| Crystal | Symmetry | Functional | E_f [eV per atom] |
|---|---|---|---|
| Sr3IrZn3 | C2/m, #12 | r²SCAN+rVV10 | -0.26 |